Computed values

We ran harmonic transition-state theory on optB88-vdW//rev-vdW-DF2 on the surface step CH2CHCHC* + O* → CHCHCHC* + OH* on the (10-11) face of ruthenium (remark: the same calculation in rev-vdW-DF2 missed its lab check on barriers; a lower path, on which other bonds change too, may exist) and found that its log10 of the forward rate constant in s⁻¹ at 200 °C, per site at unit coverages is -2.7, its log10 of the forward rate constant in s⁻¹ at 300 °C, per site at unit coverages is 0.1, its log10 of the forward rate constant in s⁻¹ at 400 °C, per site at unit coverages is 2.0 and its 300 °C reverse rate constant per site at unit coverages, log10(k/s⁻¹) is 1.4.
We ran harmonic transition-state theory on optB88-vdW//rev-vdW-DF2 on the reaction SiF* → F* + Si* on Si/Ti-terminated C54-TiSi2(131) (axes a < b < c) (remark: the same calculation in rev-vdW-DF2 missed its lab check on barriers; the saddle is mainly another motion than the bond's breaking) and found that its log10(kf/s⁻¹) at 200 °C is 11.3, its log10(kf/s⁻¹) at 300 °C is 11.5, its log10(kf/s⁻¹) at 400 °C is 11.7 and its 300 °C reverse rate constant per site at unit coverages, log10(k/s⁻¹) is 3.3.
We ran harmonic transition-state theory on rev-vdW-DF2 on the reaction CC(CF3)O* → CF3CO* + C* on Ir(211) (remark: this method missed its lab check on barriers) and found that its log10(kf/s⁻¹) at 200 °C is 3.0, its log10(kf/s⁻¹) at 300 °C is 4.8, its log10(kf/s⁻¹) at 400 °C is 6.0 and its 300 °C reverse rate constant per site at unit coverages, log10(k/s⁻¹) is 2.2.
We ran harmonic transition-state theory on rev-vdW-DF2 on the reaction Ti(CH3CH(CH3)O)4(NH3)* → Ti(CH3CH(CH3)O)3(NH3)* + CH3CH(CH3)O* on N/Ti-terminated TiN(100) (remark: this method missed its lab check on barriers) and found that its log10(kf/s⁻¹) at 200 °C is 1.8, its log10(kf/s⁻¹) at 300 °C is 3.7 and its log10(kf/s⁻¹) at 400 °C is 5.0.